{"formula": "alpha-quartz SiO₂", "case": "N_O, energetically preferred configuration in each charge state", "xc": "r2SCAN", "remark": "the supercell may bias an open shell's anisotropy; not checked against measurements", "lowest principal value of the elastic dipole (positive if it expands the crystal) (charge +1, Fermi level at the valence band top) [eV]": -0.7, "middle principal value of the elastic dipole (positive if it expands the crystal) (charge +1, Fermi level at the valence band top) [eV]": 1.5, "highest principal value of the elastic dipole (positive if it expands the crystal) (charge +1, Fermi level at the valence band top) [eV]": 1.9}
{"formula": "amorphous InGaZnO4 of low density (5.53 g/cm³)", "case": "O atom (of a hydroxyl; neighbours Ga at 1.92 Å (which has 4 O), Zn at 1.96 Å (4 O), Zn at 2.39 Å (5 O); H at 0.974 Å; 0.97 Å from the defect) at interstitial H (charge +1; as a hydroxyl; nearest metals Zn at 2.3 Å, Ga at 2.4 Å, Zn at 2.8 Å, Zn at 2.9 Å and Zn at 3.1 Å), 1 eV broadening, energy scale calibrated to ZnO's measured peak", "xc": "LAK with a full core hole on r2SCAN geometries", "remark": "not checked against measurements; a learned potential made the glass", "peak cross-section of the O K-edge absorption (1st of 2 peaks) [Mb]": 1.73, "peak cross-section of the O K-edge absorption (2nd of 2 peaks) [Mb]": 1.03}
{"formula": "amorphous HfO₂ surface bearing 6.7 OH groups per nm²", "case": "reaction O-H* + Hf(MeCp)2Me2 → O-Hf(MeCp)2Me* + CH4 (Hf(MeCp)2Me2 = dimethylbis(methylcyclopentadienyl)hafnium) at a full inhibitor layer of (dimethylamino)trimethylsilane (bound by SiMe3(NMe2) + H* → SiC3H9* + C2H7N; 2.5 per nm²), less one molecule per cell,, in-plane cell area 1.19 nm²", "xc": "ωB97M-V//r2SCAN+rVV10", "remark": "not checked against measurements; one patch of a glass that a learned potential made", "transition-state energy (relative to the separated reactants) [eV]": 0.23, "activation barrier (from the adsorbed state) [eV]": 1.47, "shift of the transition-state energy by the inhibitor (inhibited less uninhibited surface, each at its best site) [eV]": 0.66}
{"formula": "reaction CHNH* → HCN* + H* on Si-terminated ZrSi2(021) (axes c < a < b)", "xc": "harmonic transition-state theory on optB88-vdW//rev-vdW-DF2", "remark": "the same calculation in rev-vdW-DF2 missed its lab check on barriers", "log10 of the forward rate constant in s⁻¹ (200 °C)": 1.6, "log10 of the forward rate constant in s⁻¹ (300 °C)": 3.6, "log10 of the forward rate constant in s⁻¹ (400 °C)": 4.9, "log10 of the backward rate constant in s⁻¹ (300 °C, per site at unit coverages)": 1.7}
{"formula": "amorphous In-Ga-Zn oxide (In:Ga:Zn = 5:1:6)", "case": "In atom (neighbours O at 2.11, 2.16, 2.18, 2.23, 2.31 and 2.36 Å; nearest metal Zn at 2.95 Å; 4.38 Å from the defect) at an O vacancy (charge +1; the missing O was bonded to 1 In, 1 Ga and 1 Zn; nearest metals Ga at 1.8 Å, Zn at 2.1 Å, In at 2.4 Å, Zn at 3.3 Å and Zn at 3.8 Å)", "xc": "LAK on r2SCAN geometries", "remark": "a learned potential made the glass; it may ionize in a larger cell; this form is never the stable one in HSE06", "net s spin on the atom (in its PAW sphere) [electrons]": 0.002, "net p spin on the atom (in its PAW sphere) [electrons]": 0.001, "net d spin on the atom (in its PAW sphere) [electrons]": 0.000}
{"formula": "decomposition of the ZnBr adsorbate to Zn and Br adatoms on molybdenum (110)", "xc": "harmonic transition-state theory on optB88-vdW//rev-vdW-DF2", "remark": "the same calculation in rev-vdW-DF2 missed its lab check on barriers", "log10 of the forward rate constant in s⁻¹ (200 °C)": 11.9, "log10 of the forward rate constant in s⁻¹ (300 °C)": 12.0, "log10 of the forward rate constant in s⁻¹ (400 °C)": 12.1, "log10 of the backward rate constant in s⁻¹ (300 °C, per site at unit coverages)": 7.2}
{"formula": "SiO₂ layer on Si(001) (model no. 2)", "case": "Si dangling bond (backed by three Si, a model of the Pb1 centre) near the interface, 1.1 Å into the Si from interface 2, total charge -1, reaction: Si-H + H in a bond of the channel → bare Si + H2", "xc": "r2SCAN", "remark": "one path at one site in one model; the bonds that change differ from those named; the same calculation in HSE06 missed its lab check", "forward barrier [eV]": 0.62, "reverse barrier [eV]": 0.66, "reaction energy (final less initial state) [eV]": -0.04}
{"formula": "Si(001)-2×1 with all other surface sites capped by H", "case": "band of the symmetric Si-H stretch of SiH2 bonded to Cl and Ge (one mode per cell) at the reacting site after the step SiH2Cl2(g) → SiH2Cl* + Cl* (at the two atoms of one dimer (bare Si and bare Ge)), 2.4 nm² per periodic cell", "xc": "PBEsol", "remark": "not checked against measurements; the product may have lower forms", "infrared intensity (per cell, field normal to the surface) [km/mol]": 0.3}
{"formula": "bare Ru(0001)", "case": "reaction HfCp(NMe2)3 → C11H22HfN3* + H* (by C-H scission; HfCp(NMe2)3 = (cyclopentadienyl)tris(dimethylamido)hafnium) at a full inhibitor layer of 1,3-dimethylimidazol-2-ylidene (bound by IMe → C5H7N2* + ½ H2; 3.8 per nm²), less one molecule per cell,, 1.57 nm² cell", "xc": "r2SCAN+rVV10", "Bader charge of the reacting C atom at the transition state [e]": 0.50, "Bader charge of the reacting H atom at the transition state [e]": -0.21}
{"formula": "amorphous indium-zinc oxide (1:3 In:Zn)", "case": "Zn atom (bonded to 4 O; 3.29 Å from the defect) at an O vacancy (charge +2; the missing O was bonded to 4 Zn; nearest metals Zn at 2.4 Å, Zn at 2.5 Å, Zn at 2.6 Å, Zn at 2.6 Å and Zn at 3.3 Å)", "xc": "r2SCAN", "remark": "such values missed their lab check; a learned potential made the glass; includes a lasting rearrangement of the glass", "quadrupole coupling C_Q of ⁶⁷Zn [MHz]": 17.8, "field-gradient asymmetry η": 0.31}
{"formula": "wurtzite GaN", "case": "Mo_Ga, net charge: +1, number of unpaired electrons: 2", "xc": "PBEsol", "remark": "from a small supercell, whose images affect the defect strongly", "on-site force constant of Mo (softest direction) [eV/Å²]": 17.8, "on-site force constant of Mo (intermediate direction) [eV/Å²]": 23.0, "on-site force constant of Mo (stiffest direction) [eV/Å²]": 23.0}